We ran rev-vdW-DF2 on Er(iPr-guan)3 (solid) (crystal of discrete molecules packed in P-1, 2 f.u. in the primitive cell) (remark: this method missed its lab check on differences between like compounds; this functional's sublimation energies depend on the pseudopotentials) and found that its sublimation enthalpy ΔH$_{sub}$ at 298 K is 147.4 kJ/mol.